DFT results

Within DFT-r2SCAN, B$_2$FeMnW in Imm2, #44 is found to have a mass density of 10.74 g/cm^3, a formation energy ΔE$_{cp}$ relative to the most competing phases of 73 meV atom⁻¹, an atomization energy per atom of 5.96 eV per atom and a D(E$_F$) of 0.19 per eV per atom.
vanadium pentoxide (V$_2$O$_5$) in Fdd2, #43 was studied in DFT-r2SCAN, where its mass density equals 2.25 g/cm^3, its formation energy ΔE$_{cp}$ relative to the most competing phases equals 50 meV atom⁻¹ and its atomization energy per atom equals 5.79 eV per atom. When V2O5 (orthorhombic, Pmmn) is measured, the cohesive energy is 3802 kJ/mol (atomization energy at 0 K). When V2O5 (rhombic, Pmmn) is measured, the density is 3.357 g/cm³ (291 K).
B$_4$Pa$_2$Ru$_5$ in Fmmm, #69 was studied in DFT-r2SCAN, where its mass density equals 11.27 g/cm^3, its formation energy ΔE$_{cp}$ relative to the most competing phases equals 85 meV atom⁻¹, its atomization energy per atom equals 6.82 eV per atom and its D(E$_F$) equals 0.51 per eV per atom.
Within DFT-r2SCAN, Ho$_3$NSe$_3$ in C2/c, #15 is found to have a mass density of 7.41 g/cm^3 and a formation energy ΔE$_{cp}$ relative to the most competing phases of -4 meV atom⁻¹.
Ce$_2$Co$_2$Zn in Cmce, #64 was studied in DFT-r2SCAN, where its mass density equals 8.38 g/cm^3, its formation energy ΔE$_{cp}$ relative to the most competing phases equals 125 meV atom⁻¹, its atomization energy per atom equals 3.91 eV per atom and its D(E$_F$) equals 1.31 per eV per atom.
Within r2SCAN+U, iron(II,III) oxide (Fe$_3$O$_4$) in I2$_1$2$_1$2$_1$, #24 is found to have a mass density of 5.07 g/cm^3. In the lab, Fe3O4 (inverse spinel, Fd-3m) shows a density of 5.2 g/cm³.
Cs4Ni3PdCl12 in Im-3m was studied in r2SCAN+U+rVV10, where its mass density equals 4.25 g/cm^3 and its formation energy ΔE$_{cp}$ relative to the most competing phases equals 67 meV atom⁻¹.
Cs2BeCoO4 in F-43m was studied in DFT-r2SCAN, where its mass density equals 5.21 g/cm^3, its formation energy ΔE$_{cp}$ relative to the most competing phases equals 95 meV atom⁻¹ and its atomization energy per atom equals 4.41 eV per atom.
Cu$_2$Gd$_2$K$_3$Mo$_4$O$_{20}$ in P1, #1 was studied in DFT-r2SCAN, where its mass density equals 4.34 g/cm^3, its formation energy ΔE$_{cp}$ relative to the most competing phases equals 66 meV atom⁻¹, its atomization energy per atom equals 5.33 eV per atom and its D(E$_F$) equals 0.13 per eV per atom.
ZrMn2Pt3Sb3 in C222 was studied in DFT-r2SCAN, where its mass density equals 10.19 g/cm^3, its atomization energy per atom equals 4.86 eV per atom and its D(E$_F$) equals 0.141 per eV per atom.
ClCsI$_2$Tl$_2$ in I4/mmm, #139 was studied in r2SCAN+rVV10, where its mass density equals 5.52 g/cm^3, its formation energy ΔE$_{cp}$ relative to the most competing phases equals 43 meV atom⁻¹ and its atomization energy per atom equals 2.84 eV per atom.
Within DFT-PBE, Zr3Cu4Si2 in P-62m is found to have a mass density of 6.89 g/cm^3, a formation energy ΔE$_{cp}$ relative to the most competing phases of -22 meV atom⁻¹, an atomization energy per atom of 5.19 eV per atom and a D(E$_F$) of 0.42 per eV per atom.
LiSnY in P6$_3$mc, #186 was studied in DFT-r2SCAN, where its mass density equals 5.11 g/cm^3, its atomization energy per atom equals 3.75 eV per atom and its D(E$_F$) equals 0.182 per eV per atom.
F$_6$TaTl in R$\bar{3}$, #148 was studied in r2SCAN+rVV10, where its mass density equals 6.71 g/cm^3, its formation energy ΔE$_{cp}$ relative to the most competing phases equals -50 meV atom⁻¹ and its atomization energy per atom equals 5.22 eV per atom.
Within DFT-r2SCAN, calcium metaborate (CaB$_2$O$_4$) in C2, #5 is found to have a mass density of 3.32 g/cm^3, a formation energy ΔE$_{cp}$ relative to the most competing phases of 48 meV atom⁻¹ and an atomization energy per atom of 6.58 eV per atom. When CaB2O4 (II, Pccn) is measured, the density is 2.885 g/cm³ (high-pressure form).
ordered Au$_2$I$_{2.5}$Br$_{0.5}$ in P1, #1 was studied in r2SCAN+rVV10, where its mass density equals 7.39 g/cm^3 and its atomization energy per atom equals 2.38 eV per atom.
Within DFT-PBE, Rb$_3$Se$_4$V in I$\bar{4}$3m, #217 is found to have a mass density of 3.55 g/cm^3, a formation energy ΔE$_{cp}$ relative to the most competing phases of -90 meV atom⁻¹ and an atomization energy per atom of 3.30 eV per atom.
Cu$_4$ScSi$_4$Y in P4/mmm, #123 was studied in DFT-PBE, where its mass density equals 5.42 g/cm^3, its formation energy ΔE$_{cp}$ relative to the most competing phases equals 7 meV atom⁻¹, its atomization energy per atom equals 4.61 eV per atom and its D(E$_F$) equals 0.23 per eV per atom.
Within DFT-r2SCAN, Ba3Al4 in I4/mmm is found to have a mass density of 3.59 g/cm^3, a formation energy ΔE$_{cp}$ relative to the most competing phases of 78 meV atom⁻¹, an atomization energy per atom of 3.14 eV per atom and a D(E$_F$) of 0.33 per eV per atom.
Within DFT-r2SCAN, Cu2TlSb2 in I4/mmm is found to have a mass density of 8.30 g/cm^3, a formation energy ΔE$_{cp}$ relative to the most competing phases of 57 meV atom⁻¹, an atomization energy per atom of 2.94 eV per atom and a D(E$_F$) of 0.30 per eV per atom.
Ag$_3$I$_{14}$Ti$_3$ in P1, #1 was studied in r2SCAN+rVV10, where its mass density equals 5.00 g/cm^3, its formation energy ΔE$_{cp}$ relative to the most competing phases equals 49 meV atom⁻¹ and its atomization energy per atom equals 2.87 eV per atom.
AlGe$_2$HO$_6$ in P$\bar{1}$, #2 was studied in DFT-r2SCAN, where its mass density equals 3.95 g/cm^3, its formation energy ΔE$_{cp}$ relative to the most competing phases equals 35 meV atom⁻¹ and its atomization energy per atom equals 5.13 eV per atom.
Within DFT-PBE, BaLiS$_4$V in Ama2, #40 is found to have a mass density of 2.95 g/cm^3 and an atomization energy per atom of 4.36 eV per atom.
Within DFT-r2SCAN, strontium cyanamide (SrCN$_2$) in I4/mcm, #140 is found to have a mass density of 3.80 g/cm^3, a formation energy ΔE$_{cp}$ relative to the most competing phases of 30 meV atom⁻¹ and an atomization energy per atom of 5.70 eV per atom.